Calculated properties

Q: What does SCAN0 give for rock salt magnesium selenide (-3% biaxial strain in the (001) plane, other dimensions held)?
A: The calculated smallest direct gap is 5.124 eV.
In experiments on unstrained MgSe (zinc blende, F-43m), the band gap is 4.05 eV (300 K).

Q: What does GLLB-SC give for ordered AlP0.5Sb0.5 [R3m, No. 160] (at 2 GPa)?
A: The calculated smallest direct gap is 1.342 eV.

Q: What does HSE06 give for Cu6S8TaV [P-4m2, No. 115]?
A: The calculated smallest direct gap is 2.397 eV.

Task: estimate the B1WC result for magnesium cyanamide (MgCN2) [P63/mmc, No. 194] (+0.75% shear strain between [1-100] and [11-20]).
Answer: calculated smallest direct gap 5.283 eV